First-principles data

adsorbate-free Cu (111) facet, surface Cu atom (bonded to 9 Cu, and to F of the adsorbate; level with the adsorbate-free surface's top heavy atom; one of 3 alike) beside intact adsorbed MoF6, at a coverage of 1.14/nm²; r²SCAN on r²SCAN+rVV10 geometries; Q_Bader of Cu (ground state) 0.17 e; QTAIM charge of Cu in the presence of the core hole, including the hole's charge 0.67 e
the reaction SiH2F* → SiH2* + F* on Rh(211); harmonic transition-state theory on rev-vdW-DF2 (remark: this method missed its lab check on barriers; a bond is so stretched that an adsorbate may be little more than its pieces; only an estimate, as no saddle converged); log10(k_1/s⁻¹), forward step, T = 200 °C 0.3; log10(k_1/s⁻¹), forward step, T = 300 °C 2.4; log10(k_1/s⁻¹), forward step, T = 400 °C 3.9
ruthenium (0001) bearing a complete H adlayer in the fcc positions, N atom (bonded to 2 H and N) of intact adsorbed N2H4, at a coverage of 0.99/nm²; r²SCAN ΔSCF on r²SCAN+rVV10 geometries (remark: not checked against measurements); N 1s core-level shift relative to N bonded to 2 H and one N in gas-phase N₂H₄ after adding the work function of the adsorbate-free surface -1.18 eV; N 1s core-level shift in the initial-state approximation (referenced to N bonded to 2 H and N in gas-phase N₂H₄, with the pre-adsorption work function added) 1.71 eV; final-state relaxation component of the N 1s chemical shift referenced to N bonded to 2 H and N in the free N₂H₄ molecule after adding the work function of the surface without the adsorbate -2.89 eV
Mo in Im-3m, step along [1-10] on the (110) surface, unreconstructed, one layer high, from the vicinal (9 9 -2) surface with terraces 14.1 Å wide; GGA-PBEsol (remark: such dipoles came out smaller than the few measured ones); step-edge dipole p_step per unit cell along the step (positive if the work function drops) 0.348 D